Simulation summary

Formula & Space group & Case & Theory & Remark & Result \\
\hline
a free-standing (001) film of 8 cation layers cut from non-polar orthorhombic (Pbcn) HfO2 & - & indexed on a 4.9 × 5.7 × 5.2 Å cell, bare & HSE06 on r2SCAN+rVV10 geometries & not checked against measurements; the k-mesh can miss a band edge & electron affinity measured from the bulk E$_{C}$ to the mean of the two surface vacuum levels 1.92 eV \\
a Si dangling bond (backed by two Si and one O) near the interface of SiO2 on Si(001) (model 3) & - & 0.8 Å into the Si from interface 2 & HISS & one site in one model; shallow levels aren't counted & equilibrium charge state at E$_{F}$ = E$_{VBM}$ of Si 1 e; equilibrium charge state at E$_{F}$ = E$_{C}$ in Si 0.00 e \\
iridium & Fm$\bar{3}$m, #225 & S on an interstitial site at the 90° (edge) 1/2⟨110⟩ dislocation, slip vector 1/2⟨110⟩ on (111), line sense along ⟨112⟩, one defect per 9.4 Å of dislocation length & PBEsol & - & S nearest-neighbour distance in bulk 2.16 Å; net charge on the sulfur atom from Löwdin population analysis, in the bulk 0.47 e \\
Ni3Si & Pm-3m & - & PBEsol + defect scattering theory & not checked against measurements; it's magnetic in only some functionals & ρ$_{0}$ per at.% excess Ni (dilute limit, Ni_Si antisites) 69.8 uOhm cm \\
amorphous InGaZnO4 (cooled at 270 K/ps) & - & O atom (neighbours Ga at 1.86 Å (which has 4 O), Zn at 2.05 Å (4 O), In at 2.18 Å (6 O), In at 2.36 Å (6 O); 2.58 Å from the defect) at an O vacancy (charge 0; the missing O was bonded to 1 In, 2 Ga and 1 Zn; nearest metals In at 1.2 Å, Ga at 1.7 Å, Ga at 2.3 Å, Zn at 2.6 Å and In at 3.6 Å) & r²SCAN & such values missed their lab check; a learned potential made the glass & ¹⁷O NMR quadrupolar coupling parameter C_Q 1.90 MHz; asymmetry parameter η of the electric field gradient tensor 0.53 \\
amorphous In-Zn oxide (In:Zn = 2:1) & - & O atom (bonded to 1 In and 3 Zn; 2.97 Å from the defect) at an O vacancy holding one H (charge +1; as H on metal; the missing O was bonded to 2 In and 2 Zn; nearest metals In at 2.1 Å, Zn at 2.2 Å, Zn at 2.6 Å, In at 2.6 Å and Zn at 3.3 Å) & r²SCAN & such values missed their lab check; a learned potential made the glass & ¹⁷O NMR quadrupolar coupling parameter C_Q 0.78 MHz; asymmetry parameter η of the electric field gradient tensor 0.76 \\
aqueous oxidation of the Si-H bond of Si(SiH3)(NH2)(OH)-H (a cluster model of silicon with nitrogen) by peracetic acid & - & 1 M etchant, +3 explicit H2O, multi-step oxidation & LC-ωPBE-D3(BJ)/SMD//B3LYP-D4 & this method missed its lab check; probably overstates the barrier, as another protonated group would leave first & ΔG‡(25 °C, largest rise from reactants or any earlier minimum) 69.9 kJ mol⁻¹; log10 k (Eyring, per bond, k in s⁻¹, 25 °C, 1 M etchant) 0.6 \\
HCOOH adsorbed on the clean TiN(100) surface & - & associative (non-dissociative) adsorption at 0.86 nm⁻² & rev-vdW-DF2 & the same calculation in r2SCAN+rVV10 missed its lab check; the program warned about an electronic state; at best metastable, as a reacted form is lower in r2SCAN+rVV10 & adsorption energy, negative when adsorption is favourable -1.01 eV \\
gaseous MoCl(CO)3 & - & name: tricarbonylchloromolybdenum & r2SCAN-D4//ωB97X-D3(BJ) & not checked against measurements & vertical ionisation energy (VIE) 8.76 eV; adiabatic ionization energy 8.52 eV; vertical electron affinity 3.06 eV; adiabatic EA 3.51 eV; anion vertical electron detachment energy (VEDE) 3.77 eV \\
monoclinic (P21/c) Hf0.5Zr0.5O2 with Lu on 12.5% of the cation sites and Nb on 12.5% of the cation sites & - & stress-free, one quasi-random Hf12Zr12Lu4Nb4O64 cell & r2SCAN+rVV10 & - & mean static dielectric constant at fixed strain 19.9; lowest principal clamped static permittivity ε^S 15.9; median principal value of the static relative permittivity tensor, constant strain 21.0; largest eigenvalue of the static dielectric tensor at fixed strain 22.8 \\
Ru(10$\bar{1}$1) slab with a single Si-for-Ru substitution at 2.3 Å depth & - & - & rev-vdW-DF2 & this method missed its lab check on pure metals & Si-for-Ru substitution energy vs. solid silicon and ruthenium -0.30 eV; segregation energy E$_{seg}$ with respect to the same type of site at a depth of 4.4 Å (negative if this site is favoured) 0.05 eV \\
O3 adsorbed on hydroxylated β-Ga2O3(010), with 5.8 terminal OH and 5.8 bridging OH per nm² & - & coverage 0.73 per nm², intact & HSE06-D3//r2SCAN+rVV10 & not checked against measurements & adsorption energy, negative when adsorption is favourable -0.17 eV \\
unsupported (110) nanosheet comprising 6 cationic layers of t-ZrO$_{2}$ (P42/nmc) & - & planes indexed using lattice constants 3.6, 3.6, 5.2 Å, surface oxygen replaced by NH, 2 on each face of the 26 Å² cell & r2SCAN+rVV10 & not checked against measurements; it may have no barrier to the lower form; only metastable & average surface M–N_4c bond length 2.17 Å; mean Bader charge of 4-coordinate nitrogen at the surface -1.66 e; mean cation–NH$_{2}$ bond distance for 2-fold coordinated NH$_{2}$ at the surface 2.40 Å; mean net Bader charge of NH$_{2}$ bridging 2 cations at the surface -0.68 e; average surface M–O_2c bond length 2.04 Å; mean Bader charge of 2-coordinate oxygen at the surface -1.30 e \\
amorphous In-Ga-Zn oxide (In:Ga:Zn = 3:2:1) & - & In atom (bonded to 5 O; 3.62 Å from the defect) at interstitial H (charge -1; as H on metal; nearest metals In at 1.7 Å, In at 2.0 Å, Ga at 2.6 Å, Ga at 2.7 Å and Ga at 3.5 Å) & r²SCAN & not checked against measurements; a learned potential made the glass; usually not the lowest form at this charge; without the cell's charged background, about 0.2 eV higher per unit of positive charge; with the core hole its sign may differ & ΔE$_{B}$(In 1s, initial state) with respect to the pristine-film In average 0.31 eV; In 1s binding energy shift in the initial-state approximation, relative to the same atom without the defect -0.19 eV \\
a-Si$_{3}$N$_{4}$ surface bearing 4.3 NH$_{2}$ groups and 4.3 NH groups per nm² & - & reaction Ru(chd)(CO)3 → RuC9H8O3(NH2)* (in which the surface's Si-N bond parts, with what it took from the surface in brackets; Ru(chd)(CO)3 = tricarbonyl(1,3-cyclohexadiene)ruthenium) at a full inhibitor layer of acetic acid (bound by AcOH + NH2* → C2H3O2* + NH3; 4.3 per nm²), less one molecule per cell,, surface cell area 1.16 nm², p = 10 Pa & transition-state theory on HSE06-D3(BJ)//r2SCAN+rVV10 & not checked against measurements; its edge-sharing tetrahedra may be unusually reactive; one patch of a glass that a learned potential made; the product can fall back, so it assumes a further step that takes 1 s; the slab has a lower form; with estimated vibrations & base-10 logarithm of the per-site net rate in s⁻¹ at 150 °C, assuming no competing reactions -10.9; base-10 logarithm of the per-site net rate in s⁻¹ at 250 °C, assuming no competing reactions -9.5; base-10 logarithm of the per-site net rate in s⁻¹ at 350 °C, assuming no competing reactions -9.0 \\
clean p(2×2) Ge(100) with tilted (buckled) surface dimers and adsorbed HCl & - & coverage 0.78 per nm², reacted: split into Cl (on Ge) and H (on Ge), 1 Cl-H bond opened & HSE06-D3//r2SCAN+rVV10 & the same calculation in r2SCAN+rVV10 missed its lab check; other products may be lower & energy change on reactive adsorption of the gas-phase molecule (negative if exothermic) -1.91 eV \\
H-covered GaN(0001) & - & reaction H* + H* → H2(g) (recombinative desorption) at two neighbouring top atoms (Sc-H and Ga-H), H on three top atoms in four, 1.05 nm² cell & transition-state theory on ωB97M-V//r2SCAN+rVV10 & r2SCAN+rVV10 missed its lab check on barriers & log10(k/s⁻¹) at 700 °C 5.4; log10(k/s⁻¹) at 900 °C 6.7; log10(k/s⁻¹) at 1100 °C 7.6 \\
Si-for-Mo substitution at the (211) twin boundary in C11b MoSi$_{2}$ & - & antisite atoms at a planar density of 1 per 0.85 nm² & r²SCAN & not checked against measurements; the antisite atom relaxes over 1 Å off that site & lowest segregation energy, referenced to a substitutional site in bulk MoSi$_{2}$ (negative values favour segregation) -2.65 eV \\
gaseous BHCl & - & name: chlorohydridoboron & PBE0-D3(BJ)//ωB97X-D3(BJ) & not checked against measurements & vertical ionisation energy (VIE) 8.85 eV; vertical electron affinity 0.19 eV; adiabatic EA 0.51 eV; anion vertical electron detachment energy (VEDE) 1.09 eV \\
α-Al2O3 & R-3c & interstitial H next to interstitial H, charge -1, spin 1/2, about C1 symmetry, nucleus: O with 4 Al at 1.88 to 1.98 Å and 1 H at 2.01 Å, 2.01 Å from the atom with the most spin & r2SCAN on HSE06 geometries & this charge is never the stable one; in a test radical the isotropic part was over 25% off the all-electron value & ¹⁷O isotropic hyperfine coupling constant -43.3 MHz; anisotropic ¹⁷O hyperfine coupling constant b (A∥ = a + 2b) -10.3 MHz \\
Al(CH$_{3}$)$_{3}$* + RhF$_{6}$* → Al(CH$_{3}$)$_{3}$F* + RhF$_{5}$* on RhAl(110) (Al/Rh termination) & - & - & rev-vdW-DF2 & this method missed its lab check; a lower minimum lies just before the saddle; further bonds break past the saddle; the top lies below the separated reactants or products & reaction barrier referenced to the separately adsorbed reactants -1.23 eV \\
SiO$_{2}$ (amorphous, Si-CH$_{3}$ coverage 4.1 nm⁻²) & - & C atom (in a molecule with no bond to the surface; bonded to 3 H and N; one of 8 alike) of intact adsorbed Zr(NMe2)4, adsorption density 0.69 nm⁻² & HSE06 ΔSCF on r2SCAN+rVV10 geometries & its lab check passed, but had no case like this; one small patch, and a learned potential made the glass & BE(C 1s) relative to E$_{vac}$ of the surface prior to adsorption (single-line experimental calibration) 290.20 eV \\
anatase (titanium dioxide) & - & vacancy on the O sublattice neighboring a vacancy on the Ti sublattice ($\mathrm{V_{O}}$–$\mathrm{V_{Ti}}$), most stable configuration of each charge state & HSE06 & not checked against measurements & lowest diagonal component of the elastic dipole tensor in its principal axes, for charge state -2 and a Fermi level at the valence band edge (positive if it swells the crystal) 6.1 eV; elastic dipole tensor, middle principal component, q = -2, E$_{F}$ at VBM, positive if the defect expands the lattice 14.7 eV; maximum eigenvalue of the elastic dipole tensor P$_{ij}$ for q = -2 and E$_{F}$ = E$_{VBM}$ (positive = expansive) 17.9 eV \\
wurtzite aluminum nitride & P6$_{3}$mc, #186 & H interstitial ($\mathrm{H_{i}}$), charge -1, C3v symmetry, atom: the defect's H, with 3 Al as neighbours & r²SCAN & - & highest local vibrational mode (LVM) frequency with only this atom allowed to move 1689 1/cm; ν̃_E (intermediate-stiffness axis, all other atoms fixed) 1688 1/cm; ν̃_E (softest axis, all other atoms fixed) 1358 1/cm \\